Computed values

bare (-111) surface of monoclinic HfO2, C atom (bonded to 2 O and C, and to O of the surface) of intact adsorbed EtCOOH, coverage 0.76 per nm² by r2SCAN+rVV10 (remark: at best metastable, as a reacted form is lower; a bond of the surface opens) → minimum C–O bond length 1.33 Å, max. C-O bond distance 1.50 Å, C-C bond distance 1.51 Å, d(C–O_surf) 1.42 Å, z coordinate relative to the highest non-hydrogen atom of the slab without adsorbate 1.0 Å